According to r2SCAN, Ni2Pt [C2/m, No. 12] has a site moments (Pt) of 0.31 μB.
According to r2SCAN, BaLa2Mn6Si6 [I4/mmm, No. 139] has a mean Bader basin volume (Ba) of 25.6 Å³, a mean Bader basin volume (La) of 21.4 Å³, a mean Bader basin volume (Mn) of 14.5 Å³ and a mean Bader basin volume (Si) of 22.9 Å³.
According to r2SCAN, CaZnGe2O6 [C2/c, No. 15] has an elastic constant (C46) of 5.7 GPa.
According to r2SCAN+U, NiInGaF6 [P312, No. 149] has a mean Bader basin volume (Ni) of 9.0 Å³, a mean Bader basin volume (In) of 31.0 Å³, a mean Bader basin volume (Ga) of 6.5 Å³ and a mean Bader basin volume (F) of 15.1 Å³.